Simulation summary

Ru atom dissolved interstitially in amorphous LaAlO$_3$, defect charge 0, ensemble average over cells
functional: r2SCAN
remark: a learned potential made the glass
Bader net charge q$_B$ of Ru at the top of the migration barrier: 0.09 e
N↑ − N↓ at the saddle point of migration: 0 μB
nearest-neighbour distance of Ru at the migration saddle point: 1.93 Å
glass strain energy at the top of the migration barrier: 2.26 eV

dangling bond on a silicon atom with two Si and one O nearest neighbors, in the vicinity of the interface of the Si(001)/SiO$_2$/HfO$_2$ stack, distance from interface 4 0.5 Å, within Si, underside (001) face adjoining SiO$_2$
functional: HSE06
remark: one site in one model; this method failed its lab check
vertical charge transition level above the Si VBM (charge +1 → 0): 0.76 eV
lattice relaxation energy following the vertical +1 → 0 transition: 0.52 eV
mass-weighted structural difference between the equilibrium geometries in charge states +1 and 0: 3.3 amu^½ Å

aqueous [Co(C$_4$H$_2$O$_4$)(H$_2$O)$_5$] complex, octahedral, quartet, ligand bound by 1 carboxyl O; ligand, in any protonation state: maleate
functional: B3LYP-D4/C-PCM with no outer waters
distance from the Co center to the coordinated carboxyl oxygen: 2.067 Å
min. Co–water bond length: 2.128 Å
maximum Co–O(water) bond length: 2.148 Å

RuS⁺ + S + 2e⁻ channel in electron ionization of gaseous RuS$_2$
functional: r2SCAN-D4//ωB97X-D3(BJ)
remark: not checked against measurements; a ground state's spin is unsure
thermodynamic threshold energy at 0 K: 12.36 eV

the reaction Al(EtCp)Cl* → Al(EtCp)* + Cl* on Al/Ni-terminated NiAl(110)
functional: RPBE//rev-vdW-DF2
transition-state energy relative to the adsorbed reactant: 0.12 eV

baddeleyite-type HfO$_2$, tantalum in an interstitial position, charge 0, spin 1/2, about C1 symmetry, nucleus: Hf with 7 O at 2.04 to 2.26 Å, 3.78 Å from the atom with the most spin
functional: r2SCAN on HSE06 geometries
remark: hardly checked against measurements for such a metal; the orbital term is left out, and may be large; the isotropic part lacks core polarization
¹⁷⁷Hf isotropic hyperfine parameter a$_{iso}$: 9.21 MHz
dipolar ¹⁷⁷Hf hyperfine coupling constant T (A∥ = a$_{iso}$ + 2T): 0.29 MHz

Rh(111) with an adatom, added Rh atom (originally bonded to 3 Rh) carrying 2 HCOO, periodic surface cell, 1.55 nm² in area
functional: r2SCAN+rVV10
remark: its electronic state is in doubt; r2SCAN+rVV10's magnetism here may be an artefact
atoms-in-molecules (AIM) Bader charge of Rh: 0.50 e
net Bader charge of all ligands: -1.15 e
Δz(Rh), outward positive: -0.12 Å
minimum bond length of the Rh atom to the surface: 2.40 Å
residual coordination number of the Rh atom to the surface: 3

Mg_Sn defect in a free-standing 1T-SnSe$_2$ monolayer
functional: HSE06
remark: not checked against measurements
formation energy when neutral (from hcp Mg and α-Sn): -0.45 eV

amorphous In-Ga-Zn oxide (In:Ga:Zn = 1:2:1), O atom (bonded to 2 In, 1 Ga and 1 Zn at 1.95 to 2.27 Å), defect-free, quenched sample 2
functional: r2SCAN
remark: such values missed their lab check; a learned potential made the glass; the sign means little, as η is near 1
¹⁷O C_Q: 1.94 MHz
η (EFG): 0.99

a shorted capacitor of polar (Pca21) Hf0.5Zr0.5O2 (111) between Ru(0001) electrodes, 6 cation planes thick, ordered alloy, at -1% biaxial strain, hcp Ru strained to fit the film, abrupt single-domain model, polarization counted from cubic fluorite
functional: r2SCAN+rVV10
remark: not checked against measurements
bulk-normalized out-of-plane polarization at the film's midplane: 108 %

amorphous SiO2 with 4.1 OH per nm², reaction O-H* + Hf(MeCp)2Me(OMe) → O-Hf(MeCp)2Me* + MeOH (Hf(MeCp)2Me(OMe) = methoxo(methyl)bis(methylcyclopentadienyl)hafnium) at a full inhibitor layer of trimethoxy(propyl)silane (bound by Si(nPr)(OMe)3 + H* → SiC5H13O2* + CH4O; 2.8 per nm²), less one molecule per cell,, 1.45 nm² cell, gas at 10 Pa
functional: transition-state theory on optB88-vdW//r2SCAN+rVV10
remark: not checked against measurements; one patch of a glass that a learned potential made; the slab has a lower form; with estimated vibrations
Arrhenius activation energy at 250 °C, relative to the adsorbed state: 0.83 eV
decadic logarithm of the rate coefficient in s⁻¹ for reaction out of the adsorbed state at 250 °C: 2.1
log10 of the reaction probability per impingement at T = 250 °C: -6.2

2H-MoS$_2$ [P6$_3$/mmc], molybdenum-site vacancy, net spin moment: 0 μB for charge 0, 1 μB for charge -1
functional: HSE06
remark: the spin is unsure; may be a broken-symmetry spin state
generalised configuration coordinate offset ΔQ between the 0 and -1 charge states: 0.59 amu^½ Å
maximum atomic displacement between charge states 0 and -1: 0.03 Å